First-principles data

When a neutral vanadium-site vacancy in Li₂Al₂VO₅ (space group P2/c, monoclinic) is calculated with r²SCAN+U, the vacancy-induced Δμ_tot is 1 μ_B.